amorphous oxide of In and Ga in the atomic ratio 1:1, In atom (bonded to 5 O; 3.81 Å from the defect) at an O vacancy holding one H (charge +1; as H on metal; the missing O was bonded to 1 In and 2 Ga; nearest metals Ga at 1.9 Å, Ga at 1.9 Å, In at 2.4 Å, In at 3.4 Å and Ga at 3.5 Å) by LAK on r2SCAN geometries (remark: such values missed their lab check, which had only other elements; a learned potential made the glass) → quadrupole coupling constant C_Q of ¹¹⁵In 204 MHz
a-In–Ga–Zn–O with cation ratio In:Ga:Zn = 2:1:2, In atom (with a share of the trapped electrons; neighbours O at 2.11, 2.17, 2.22 and 2.31 Å; nearest metal In at 2.84 Å; 2.1 Å from the defect) at an O vacancy with one H 2.9 Å away (charge -1; as H on metal; the missing O was bonded to 2 Ga and 1 Zn; the metals nearest to the vacant site are In at 2.1 Å, In at 2.1 Å, Zn at 2.2 Å, Zn at 3.3 Å and Ga at 3.4 Å) by r2SCAN (remark: such values missed their lab check, which had only other elements; a learned potential made the glass; it may ionize in a larger cell; metals trap two of the electrons, and in HSE06 such forms are almost never as stable as charge +1; includes a lasting rearrangement of the glass; the sign means little, as η is near 1) → quadrupole coupling constant C_Q of ¹¹⁵In -87 MHz, electric field gradient asymmetry parameter 0.95
a-In–Ga–Zn–O with cation ratio In:Ga:Zn = 3:2:1, In atom (bonded to 6 O; 3.84 Å from the defect) at an O vacancy holding one H (charge -1; as H on metal; the missing O was bonded to 2 In and 1 Ga; nearest metals Ga at 1.7 Å, In at 1.8 Å, In at 2.2 Å, Ga at 3.1 Å and Ga at 3.4 Å) by r2SCAN (remark: such values missed their lab check, which had only other elements; a learned potential made the glass; it may ionize in a larger cell; metals trap two of the electrons, and in HSE06 such forms are almost never as stable as charge +1) → quadrupole coupling constant C_Q of ¹¹⁵In -131 MHz, electric field gradient asymmetry parameter 0.33
amorphous InGaZnO₄ cooled from the melt at 3 K/ps, In atom (bonded to 5 O; 3.36 Å from the defect) at interstitial H (charge +1; as a hydroxyl; nearest metals Ga at 2.4 Å, Zn at 2.5 Å, In at 2.6 Å, In at 3.1 Å and Zn at 3.1 Å) by LAK on r2SCAN geometries (remark: such values missed their lab check, which had only other elements; a learned potential made the glass) → quadrupole coupling constant C_Q of ¹¹⁵In 211 MHz
amorphous oxide of In and Ga in the atomic ratio 2:1, In atom (bonded to 4 O; to 5 O without the defect; 2.23 Å from the defect) at an O vacancy with one H 4.3 Å away (charge -1; as H on metal; the missing O was bonded to 2 In and 1 Ga; the metals nearest to the vacant site are In at 1.8 Å, In at 2.0 Å, In at 2.2 Å, In at 2.3 Å and In at 3.8 Å) by HSE06 on r2SCAN geometries (remark: such values missed their lab check, which had only other elements; a learned potential made the glass; it may ionize in a larger cell; metals trap two of the electrons, and in HSE06 such forms are almost never as stable as charge +1) → quadrupole coupling constant C_Q of ¹¹⁵In 250 MHz
amorphous oxide of In and Zn in the atomic ratio 2:1, In atom (bonded to 6 O; 3.19 Å from the defect) at interstitial H (charge -1; as H on metal; nearest metals Zn at 1.7 Å, In at 1.9 Å, In at 2.7 Å, In at 3.1 Å and In at 3.2 Å) by HSE06 on r2SCAN geometries (remark: such values missed their lab check, which had only other elements; a learned potential made the glass; usually not the lowest form at this charge) → quadrupole coupling constant C_Q of ¹¹⁵In 201 MHz
amorphous In-Zn oxide (In:Zn = 1:1), In atom (bonded to 4 O; 3.74 Å from the defect) at an O vacancy (charge 0; the missing O was bonded to 3 In and 1 Zn; nearest metals Zn at 1.6 Å, In at 2.0 Å, In at 2.0 Å, In at 2.9 Å and In at 3.1 Å) by r2SCAN (remark: such values missed their lab check, which had only other elements; a learned potential made the glass) → quadrupole coupling constant C_Q of ¹¹⁵In 248 MHz, electric field gradient asymmetry parameter 0.19
a-In–Ga–Zn–O with cation ratio In:Ga:Zn = 2:1:3, In atom (bonded to 6 O at 2.07 to 2.34 Å), defect-free, quenched sample 7 by r2SCAN with semicore states (remark: such values missed their lab check, which had only other elements; a learned potential made the glass; the sign means little, as η is near 1) → quadrupole coupling constant C_Q of ¹¹⁵In 222 MHz